First-principles data

Task: estimate the r2SCAN meta-GGA result for H diffusion along the Σ7 (0001) twist grain boundary in hcp Ru (remark: this method missed its lab check).
Answer: segregation energy from its most stable site in bulk Ru (negative if bound) -0.21 eV